DFT-PBEsol predicts that randomly placed interstitial O atoms in Ni2Si in Pnma (12.0 per 100 lattice sites) (remark: a cell changed shape, which a film might not allow; not fully relaxed) has a minimum O–O nearest-neighbor distance of 2.78 Å, a closest O···Si contact of 1.72 Å, a closest O···Ni contact of 1.93 Å, a minimum Si–Si nearest-neighbor distance of 2.86 Å, a closest Si···Ni contact of 2.17 Å and a minimum Ni–Ni nearest-neighbor distance of 2.36 Å. DFT-PBEsol gives randomly distributed O_C substitutional defects in TaC in Fm-3m, #225 (defect-to-lattice-site ratio 5.8:100, corresponding to 12% of the carbon positions) a minimum O–O nearest-neighbor distance of 2.63 Å, a closest O···C contact of 2.89 Å, a closest O···Ta contact of 2.07 Å, a minimum C–C nearest-neighbor distance of 3.07 Å, a closest C···Ta contact of 2.06 Å and a minimum Ta–Ta nearest-neighbor distance of 2.88 Å. DFT-PBEsol predicts that randomly located oxygen interstitial defects (O_i) in Pd2Si in P-62m, #189 (N_defects/N_sites = 5.8/100) (remark: many defects may have changed form on relaxing; a cell changed shape, which a film might not allow) has a minimum O–O nearest-neighbor distance of 2.88 Å, a closest O···Si contact of 1.66 Å, a closest O···Pd contact of 2.15 Å, a minimum Si–Si nearest-neighbor distance of 2.75 Å, a closest Si···Pd contact of 2.25 Å and a minimum Pd–Pd nearest-neighbor distance of 2.61 Å.